Computed values

Q: What does r2SCAN give for LaAuSe₂ (space group C2/m)?
A: The min. optical phonon freq. at Γ (imag. as negative) is 42.83 cm-1, the mean electronic dielectric constant ε∞ is 6.983 and the n∞ (orientational average) is 2.643.

Q: What does r2SCAN give for LiAgB2O4 (space group I-4) (remark: doubtful)?
A: The direction-averaged hole mass mh (harmonic mean) is 2.289 m₀.

Task: estimate the HSE06 result for Li₃Sn (space group Fm3̄m) (at 3 gigapascals).
Answer: cell volume per atom 16.1 Å^3/atom

Q: What does TASK give for CsBaSb (space group P4/nmm) (remark: doubtful)?
A: The direction-averaged hole mass mh (harmonic mean) is 1.310 m₀.

Task: estimate the HSE06 result for CsO₃ (space group P2₁).
Answer: cell volume per atom 20.9 Å^3/atom

Q: What does PBEsol give for V₃AlC₂ (space group P6₃/mmc)?
A: The min. optical phonon freq. at Γ (imag. as negative) is 84.58 cm-1, the ρph(300 K) in the ab plane is 16.02 μΩ cm, the ρph(300 K) along c is 50.73 μΩ cm, the electron-phonon mass enhancement parameter λ is 0.250 and the mean free path of electrons at 300 K is 7.611 nm.

Task: estimate the HSE06 result for La₂CuZn (space group Pmm2).
Answer: calculated band gap 0.00 eV

Q: What does r2SCAN give for BaSe₃ (space group P4̄2₁m) (at the lattice parameters of BaTe₃)?
A: The min. optical phonon freq. at Γ (imag. as negative) is 16.51 cm-1.